{"formula": "Be2Cd3S4Te (100)", "sg": "No. 119", "case": "film 3.9 angstroms in thickness", "xc": "PBE+D3(BJ)", "calculated smallest direct gap [eV]": 1.314}
{"formula": "TiMoN", "sg": "No. 109", "xc": "PBE", "remark": "doubtful: it includes the strain energy of another functional's geometry", "formation energy [eV/atom]": -0.9}
{"formula": "MoSiC2", "sg": "R3m", "case": "neutral O interstitial, 28-atom cell", "xc": "PBEsol", "remark": "doubtful: the average over energy may be far from the value at the Fermi level itself, and can even change the other way", "density of states within about 0.4 eV of the Fermi level [states/eV per atom]": 0.438}
{"formula": "Zn6WTeN8", "sg": "No. 6", "xc": "PBEsol", "hole mass (harmonic mean over directions) [m_e]": 0.994, "energy of mixing from Zn3WN4 and Zn3TeN4 in the Pmn21 structure [meV/atom]": 3.239}
{"formula": "zinc-blende boron phosphide", "sg": "No. 216", "xc": "GW (G0W0 from PBE)", "calculated band gap [eV]": 2.0, "observed": "band gap = 2.02 eV"}
{"formula": "Fe2Pt3Ni (001)", "sg": "No. 10", "case": "film 13.2 angstroms in thickness", "xc": "PBE", "mean distance to the nearest neighbour [Å]": 2.641, "distance between the film's outermost nuclei [Å]": 10.93, "shortest distance between two atoms [Å]": 2.621}
{"formula": "NaLiBi2O6", "sg": "No. 155", "xc": "mBJ", "electron effective mass [m_e]": 0.70}
{"formula": "PtNiSi2 (110)", "sg": "No. 99", "case": "film 4.6 angstroms in thickness", "xc": "PBEsol", "mean distance to the nearest neighbour [Å]": 2.335, "distance between the film's outermost nuclei [Å]": 2.581, "shortest distance between two atoms [Å]": 2.274}
{"formula": "HfTiBN", "sg": "No. 160", "xc": "MS2", "density of states within about 0.4 eV of the Fermi level [states/eV per atom]": 0.233}
{"formula": "Cs2SnBrI5", "sg": "No. 107", "case": "neutral vacant tin site, relative to the pure elements, supercell of 36 atoms", "xc": "LDA", "remark": "doubtful: it includes the strain energy of another functional's geometry", "formation energy [eV]": 3.2}
{"formula": "Cd2SeTe", "sg": "P-4m2", "case": "P substituting for Te, under -2.4% of biaxial strain in the (001) plane, 1 in 8", "xc": "SCAN", "calculated widest gap near the Fermi level [eV]": 0.788, "calculated gap between filled and empty levels [eV]": 0.000}
{"formula": "Cd3Br4Cl2", "sg": "No. 2", "case": "isolated sheet, 2L", "xc": "rev-vdW-DF2", "calculated band gap [eV]": 3.0}
{"formula": "CrMn3O8", "sg": "No. 166", "case": "isolated sheet, 2L", "xc": "PBE+D3(BJ)", "work function [eV]": 7.2}
{"formula": "MgSiP2", "sg": "Pna21", "case": "(010) surface, 12.1 Å film", "xc": "r2SCAN", "calculated band gap [eV]": 1.9, "observed": "bulk MgSiP2 (chalcopyrite, I-42d): band gap = 2.03 eV"}
{"formula": "Re", "sg": "P63/mmc", "case": "(10-10) surface, 9.6 Å film", "xc": "MACE-MPA-0 (machine-learned potential)", "surface energy [J/m2]": 2.8}
{"formula": "zabuyelite (lithium carbonate)", "case": "(001) surface plane, film 11.2 angstroms in thickness", "xc": "PBE", "electron affinity [eV]": 1.0}